DFT results

Within harmonic transition-state theory on RPBE//rev-vdW-DF2, the reaction Ru(CH2CHCH2)2(cod)* → Ru(CH2CHCH2)(CH2CHCH)(cod)* + H* on Ru(0001) precovered with 1.9 CH2CHCH2 per nm² (1.59 nm² cell, cod: 1,5-cyclooctadiene) (remark: any barrier to entering the layer is left out; may be too fast, as any rise to the separated fragments isn't counted) is found to have a log10 of the reaction probability per collision from the gas (300 °C, if the layer doesn't block it) of -13.5.